1. amorphous InGaZnO_x (In/Ga/Zn molar ratio 1/3/6), Zn atom (with a share of the trapped electrons; neighbours O at 1.93 and 1.98 Å; nearest metal Zn at 2.47 Å; 1.63 Å from the defect) at an O vacancy with one H 4.2 Å away (charge -1; as H on metal; the missing O was bonded to 1 Ga and 3 Zn; the metals nearest to the vacant site are Zn at 1.4 Å, Zn at 1.4 Å, Zn at 1.6 Å, Zn at 3.4 Å and Zn at 3.4 Å): r2SCAN (remark: such values missed their lab check; a learned potential made the glass; metals trap two of the electrons, and in HSE06 such forms are almost never as stable as charge +1) quadrupole coupling C_Q of ⁶⁷Zn 44.8 MHz, field-gradient asymmetry η 0.34
2. bare tetragonal SrTiO3(001), SrO-ended, etch step CF4(g) → CF3 (on 1 O and 1 Sr) + F (on 4 Sr and 1 Ti), with the surface's Ti-O, Sr-O and Sr-O parted (CF4 breaking its C-F bond), 1.21 nm² cell: HSE06-D3(BJ)//r2SCAN+rVV10 (remark: not checked against measurements) adsorption energy before reaction (negative if bound) -0.27 eV, reaction energy (from the separated reactants to the product) -3.24 eV
3. AlN, O interstitial defect (Oᵢ), net spin moment: 1 μB for charge -1, 0 μB for charge -2, metastable defect configuration for charge -2: DD-r2SCAN + one-dimensional multiphonon theory with HSE06 coupling (remark: one charge is never the lowest (negative U); one vibration describes it poorly; depends on where the coupling is taken; such values missed their lab check badly, and real capture can be far faster) direct multiphonon capture cross-section at 300 K (electron capture at charge -1) 1.6e-19 cm²
4. amorphous In-Ga-Zn oxide (In:Ga:Zn = 1:4:1), O atom (bonded to 2 Ga and 1 Zn; 3.89 Å from the defect) at an O vacancy (charge +2; the missing O was bonded to 2 Ga and 1 Zn; nearest metals Zn at 2.0 Å, Ga at 2.4 Å, Ga at 3.0 Å, Zn at 3.5 Å and In at 3.6 Å): HSE06 on r2SCAN geometries (remark: such values missed their lab check; a learned potential made the glass) quadrupole coupling C_Q of ¹⁷O 5.95 MHz
5. Si(SiH₃)₃–Cl + HF reaction in water (Si–Cl cleavage, cluster model of Si following a halogen etch), 1 M etchant, no further explicit water, direct path not via an adduct: LC-ωPBE-D3(BJ)/SMD//B3LYP-D4 (remark: this method missed its lab check) Gibbs energy of the reactant complex relative to the separated reactants (25 °C) 23.8 kJ/mol, Gibbs energy of the transition state relative to the separated reactants (Si-F forms, Si-Cl breaks and H transfer, 25 °C) 166.7 kJ/mol, Gibbs energy of the product complex relative to the separated reactants (25 °C) 13.6 kJ/mol
6. acetic acid adsorbed on bare α-Al2O3(1-102), coverage 0.82 per nm², reacted: split into C2H3O2 (on Al) and H (on O), 1 O-H bond opened: HSE06-D3//r2SCAN+rVV10 (remark: other products may be lower) reactive adsorption energy from the gas (negative if exothermic) -3.02 eV
7. clean rutile TiO₂(110), C atom (in CH3; bonded to 3 H, and to Ti of the surface) of the adsorbed product of the step InMe3 → InMe2* + Me*, areal coverage of 0.87 per square nanometer: PBEsol ΔSCF on r2SCAN+rVV10 geometries (remark: its lab check passed, but had no case like this; the product may have lower forms) core-level C 1s binding energy (from the vacuum level of the adsorbate-free surface, calibrated to one measured line) 288.53 eV
8. amorphous indium gallium zinc oxide (In:Ga:Zn = 3:1:2 in atomic ratio) with interstitial oxygen, where the defect of charge 0 is a peroxide species, first O coordinated to Zn at 1.99 Å and In at 2.29 and 2.36 Å, second to In at 2.15 and 2.48 Å: DD-PBE0 (remark: a learned potential made the glass; not checked against measurements, and a related check on crystals missed; a single hole may be bound too weakly; one site in one model) transition level below conduction band (0/-1) 0.92 eV, transition level below conduction band (-1/-2) 1.49 eV, transition level above valence band (0/-1) 2.09 eV, transition level above valence band (-1/-2) 1.52 eV